Calculated properties

At the SevenNet-0 (machine-learned potential) level, K₃F₂Br [No. 71] (uniaxial strain ∥ [100]: +4.5%) shows an atomic volume of 27 A^3/atom. According to DFT-PBEsol, NiSi₂ [No. 225] has a density of states within about 0.2 eV of the Fermi energy of 0.299 states/eV per atom and a Fermi velocity averaged over the Fermi surface of 6.629 10⁵ m/s. According to DFT-r2SCAN, Mg₅ZnO₆ [No. 164] (under biaxial strain of +1.5% in the (0001) plane) has a Tr(κ_L)/3 at 300 K of 12.68 W m⁻¹ K⁻¹, a κ_L (⊥ c, 300 K) of 15.06 W m⁻¹ K⁻¹, a phonon thermal conductivity along the c-axis at 300 K of 7.931 W m⁻¹ K⁻¹ and a κ_l,avg (300 K, no isotope scattering) of 13.25 W m⁻¹ K⁻¹. According to rev-vdW-DF2, TaN [P-62m] has a density of states within about 0.2 eV of the Fermi energy of 0.095 states/eV per atom.